cubic ordered Mg0.25Cd0.75Te (P-43m) | r2SCAN with spin–orbit coupling | thermopower S (undoped, T = 900 K) -509 μV K⁻¹
δ-GaSe (P6_3mc) | r2SCAN with spin–orbit coupling | intrinsic a-axis thermopower at 900 K -636 μV K⁻¹
monoclinic CNTh (C2/m) | r2SCAN with spin–orbit coupling | thermopower S (undoped, T = 900 K) 267 μV K⁻¹
zinc-blende PoZn | HSE06 with spin–orbit coupling | thermopower S (undoped, T = 300 K) -69 μV K⁻¹ | thermopower S (undoped, T = 600 K) -64 μV K⁻¹ | thermopower S (undoped, T = 900 K) -59 μV K⁻¹
monoclinic strontium chromium oxide Sr2CrO5 (C2/m) | r2SCAN with spin–orbit coupling (remark: The undoped crystal's own electrons and holes change the coefficient by 10 μV/K or more up to 10¹⁹ per cm³ at 900 K, and the second set's often at heavier doping and lower temperature too. Those values hang on the gap, and on giving electrons and holes the same relaxation time. r2SCAN usually makes a gap too narrow. HSE06 gives these bands a gap of 2.13 eV) | thermopower S (undoped, T = 600 K) 696 μV K⁻¹ | thermopower S (undoped, T = 900 K) 515 μV K⁻¹
CuPtPS2 (Cmc21) | r2SCAN with spin–orbit coupling (remark: The undoped crystal's own electrons and holes change the coefficient by 10 μV/K or more up to 10¹⁹ per cm³ at 300 K, up to 10¹⁹ at 600 K and up to 10²⁰ at 900 K, and the second set's often at heavier doping and lower temperature too. Those values, of which some even have their sign reversed, hang on the gap, and on giving electrons and holes the same relaxation time. r2SCAN usually makes a gap too narrow. HSE06 gives these bands a gap of 0.71 eV) | intrinsic a-axis thermopower at 300 K 50 μV K⁻¹ | intrinsic a-axis thermopower at 600 K 22 μV K⁻¹ | intrinsic a-axis thermopower at 900 K 0 μV K⁻¹ | thermoelectric power of the undoped crystal parallel to the b axis at 300 K -80 μV K⁻¹ | thermoelectric power of the undoped crystal parallel to the b axis at 600 K -42 μV K⁻¹ | thermoelectric power of the undoped crystal parallel to the b axis at 900 K -32 μV K⁻¹
rhombohedral cadmium aluminum bismuth telluride CdAlBiTe (R3m) | HSE06 with spin–orbit coupling | intrinsic a-axis thermopower at 300 K -72 μV K⁻¹ | intrinsic a-axis thermopower at 600 K -57 μV K⁻¹ | intrinsic a-axis thermopower at 900 K -57 μV K⁻¹ | Seebeck coefficient Sc of the undoped material at 300 K -195 μV K⁻¹ | Seebeck coefficient Sc of the undoped material at 600 K -148 μV K⁻¹ | Seebeck coefficient Sc of the undoped material at 900 K -128 μV K⁻¹
orthorhombic strontium magnesium bismuth antimonide Sr2MgBiSb (Cmc2_1) | HSE06 with spin–orbit coupling | intrinsic a-axis thermopower at 600 K -386 μV K⁻¹ | intrinsic a-axis thermopower at 900 K -290 μV K⁻¹ | thermoelectric power of the undoped crystal parallel to the b axis at 600 K -122 μV K⁻¹ | thermoelectric power of the undoped crystal parallel to the b axis at 900 K -42 μV K⁻¹ | Seebeck coefficient Sc of the undoped material at 600 K 178 μV K⁻¹ | Seebeck coefficient Sc of the undoped material at 900 K 102 μV K⁻¹
AlBW MAB phase | r2SCAN with spin–orbit coupling (remark: The undoped crystal's own electrons and holes change the coefficient by 10 μV/K or more up to 10²¹ per cm³ at 300 K, up to 10²¹ at 600 K and up to 10²¹ at 900 K, and the second set's often at heavier doping and lower temperature too. Those values, of which some even have their sign reversed, hang on the overlap, and on giving electrons and holes the same relaxation time. r2SCAN can close a real gap. HSE06 gives these bands no gap) | Seebeck coefficient Sc of the undoped material at 300 K -14 μV K⁻¹ | Seebeck coefficient Sc of the undoped material at 600 K -19 μV K⁻¹ | Seebeck coefficient Sc of the undoped material at 900 K -19 μV K⁻¹
orthorhombic ruthenium silicide Ru2Si3 (Pbcn) | r2SCAN with spin–orbit coupling (remark: The undoped crystal's own electrons and holes change the coefficient by 10 μV/K or more up to 10¹⁸ per cm³ at 900 K, and the second set's often at heavier doping and lower temperature too. Those values hang on the gap, and on giving electrons and holes the same relaxation time. HSE06 gives these bands a gap of 1.08 eV) | intrinsic a-axis thermopower at 600 K 454 μV K⁻¹ | intrinsic a-axis thermopower at 900 K 302 μV K⁻¹ | thermoelectric power of the undoped crystal parallel to the b axis at 600 K 549 μV K⁻¹ | thermoelectric power of the undoped crystal parallel to the b axis at 900 K 390 μV K⁻¹ | Seebeck coefficient Sc of the undoped material at 600 K -122 μV K⁻¹ | Seebeck coefficient Sc of the undoped material at 900 K -129 μV K⁻¹
tetragonal ordered AgIn0.5Ga0.5Te2 (I-4) | r2SCAN with spin–orbit coupling (remark: The undoped crystal's own electrons and holes change the coefficient by 10 μV/K or more up to 10¹⁸ per cm³ at 600 K and up to 10¹⁹ at 900 K, and the second set's often at heavier doping and lower temperature too. Those values hang on the gap, and on giving electrons and holes the same relaxation time. r2SCAN usually makes a gap too narrow. HSE06 gives these bands a gap of 0.93 eV) | thermopower S (undoped, T = 300 K) -633 μV K⁻¹ | thermopower S (undoped, T = 600 K) -319 μV K⁻¹ | thermopower S (undoped, T = 900 K) -206 μV K⁻¹
monoclinic ordered Cd0.5Zn0.5Te0.25Se0.75 (C2) | r2SCAN with spin–orbit coupling | intrinsic thermopower along the most conductive direction at 600 K -657 μV K⁻¹ | intrinsic thermopower along the most conductive direction at 900 K -447 μV K⁻¹ | 600 K undoped thermopower along the axis of second-highest σ -725 μV K⁻¹ | 900 K undoped thermopower along the axis of second-highest σ -476 μV K⁻¹ | intrinsic Seebeck coefficient along the least conductive principal axis at 600 K -785 μV K⁻¹ | intrinsic Seebeck coefficient along the least conductive principal axis at 900 K -506 μV K⁻¹